| compound | space group | system | method | remark | result | expt. |
|---|---|---|---|---|---|---|
| CoH₅La | Immm | at 4 GPa | TASK | - | calculated VBM–CBM gap 0.0 eV | - |
| Al₃AsGa₄P₆ | R3m | +1% biaxial strain in the (10-10) plane | revTPSS | - | calculated direct gap Eg,dir 1.684 eV | - |
| OsTa₅ | P4/mmm | - | MACE-MPA-0 (machine-learned potential) | - | volume 17 Å^3/atom | - |
| GaAl4N2P3 | R3m | - | B1WC | - | calculated direct gap Eg,dir 0.513 eV | - |
| C₅Hf₄Ti | R3̄m | - | r2SCAN+rVV10 | - | D(E) averaged from about 0.2 eV below to about 0.2 eV above EF 0.129 states/eV per atom | - |
| C6H8O2 | C2/c | - | r2SCAN+D3(BJ) | - | lowest ω_opt(Γ) (< 0 if imaginary) 39.98 cm^-1 | - |
| Cu₂GaPdSc₄ | R3̄m | +0.5% biaxial strain in the (11-20) plane | PBEsol | - | D(E) averaged from about 0.2 eV below to about 0.2 eV above EF 0.747 states/eV per atom; E_strain 0.389 meV/atom; mean biaxial stress (tension positive) 0.877 GPa | - |
| Ag₂Co₂Ni | I4mm | - | HSE06 | - | net magnetization 0.9 μB per atom | - |
| Co₈Ir | I4/mmm | - | r2SCAN | - | volume 11 Å^3/atom | - |
| Ge₂HfTa₂ | P4/mbm | +2% uniaxial strain along [110] | HSEsol+SOC | - | D(E) averaged from about 0.2 eV below to about 0.2 eV above EF 0.188 states/eV per atom | - |
| SrMg2Cu2 | I4/mmm | - | r2SCAN | - | D(E) averaged from about 0.2 eV below to about 0.2 eV above EF 0.509 states/eV per atom; arithmetic mean of the Voigt and Reuss shear moduli 19.94 GPa; Hill-averaged Young's modulus 52.35 GPa; C11 64.29 GPa; C12 37.42 GPa; C13 35.55 GPa | - |
| LuMg₃N₃O₃Y₂ | C2/m | - | SevenNet-0 (machine-learned potential) | without LO-TO splitting | top zone-centre optical mode 558 cm^-1 | - |
| Pt5PdS12 | C2/m | +1.6% uniaxial strain along [100], other dimensions held | rev-vdW-DF2 | - | effective mass of electrons 0.30 m_e | - |
| rocksalt hafnium(IV) carbide | - | - | LDA | - | K0 268 GPa | bulk modulus = 241 GPa (298 K) |
| GaMnRh₂ | Fm3̄m | - | PBEsol | - | D(E) averaged from about 0.2 eV below to about 0.2 eV above EF 0.612 states/eV per atom; mean magnitude of the group velocity on the Fermi surface 2.201 10⁵ m/s; spin polarisation of the electronic states near the Fermi level 86.54 %; largest atomic spin magnetic moment 3.288 Bohr magnetons | - |
| CrO₂S₃Sb₂ | I4/mmm | no spin | r2SCAN | - | D(E) averaged from about 0.4 eV below to about 0.4 eV above EF 0.798 states/eV per atom | - |